Calculated properties

Calculations on MgBr2 (magnesium bromide) (space group R-3m) with r2SCAN with spin–orbit coupling yield a valence-band spin-orbit splitting ΔSO of 0.55 eV.